First-principles data

PBE predicts that orthorhombic NaSr (space group Cmcm, no. 63) has a ΔHf of 0.03 eV/atom.
PBE gives orthorhombic Sr₂CuF₆ (space group Cmce, no. 64) a ΔHf of -3.14 eV/atom.
r²SCAN gives trigonal Fe₂TiO₆ (space group P3, no. 143) an atomic volume of 9.8 Å³ per atom.
r²SCAN gives hexagonal Li₁₁Pd₄ (space group P-6m2, no. 187) an atomic volume of 14.4 Å³ per atom.
r²SCAN predicts that orthorhombic TaW₂ (space group Fmmm, no. 69) has a ΔHf of -0.07 eV/atom.
a test of r²SCAN+rVV10's magnetic order (no splitting calculated) predicts that VTcI6 (space group P42/m) has an average altermagnetic spin splitting (HSE06) of 0.000 eV.
r²SCAN+rVV10 predicts that CrBrCl2 (space group C2/m) has a theoretical minimum vertical gap between the valence and conduction bands of 2.18 eV.
PBE predicts that tetragonal HfVSi (space group I4/mmm, no. 139) has a ΔHf of -0.71 eV/atom.
r²SCAN gives orthorhombic Y₂SeS₂ (space group Fddd, no. 70) a net magnetization of 0.00 Bohr magnetons per atom.
r²SCAN+rVV10 predicts that monoclinic TlAg₂CuTe₂ (space group C2/m, no. 12) has a modulus of elasticity in shear of 9 GPa and a modulus of elasticity in tension of 26 GPa.
PBE+U predicts that orthorhombic Cr₂O₃F (space group Pmc2₁, no. 26) has a density ρ of 4.24 g/cm³ and a DOS at EF of 0.09 per eV per atom.
When SiBr4 (phase not stated) is measured, the density is 3.292 g/cm³ (202 K). r²SCAN+D4 gives beta-silicon tetrabromide a density ρ of 3.39 g/cm³ and a formation energy with respect to competing phases of -123 meV per atom.
PBE predicts that monoclinic Ca₂MoN₃ (space group C2/m, no. 12) has an atomic volume of 16.8 Å³ per atom.
PBE gives orthorhombic CaBe₂N₂ (space group Fddd, no. 70) a net magnetization of 0.00 Bohr magnetons per atom.
r²SCAN gives orthorhombic YbTaO₃ (space group Pnma, no. 62) a ΔHf of -3.04 eV/atom.
r²SCAN gives tetragonal Na₄Ca₅Mn₂Te₉ (space group I4/mmm, no. 139) an atomic volume of 30.5 Å³ per atom.